Calculated properties

Compound; Space group; Functional; r²SCAN bandgap including SOC [eV]
Fr2KYI6; Fm-3m; r²SCAN with spin–orbit coupling; 3.50
Sr(NH3)2Cl2; C2/m; r²SCAN with spin–orbit coupling; 5.53
NaSrBeF5; C2/c; r²SCAN with spin–orbit coupling; 7.19
Ba2MgTe3O12; R-3m; r²SCAN with spin–orbit coupling; 2.49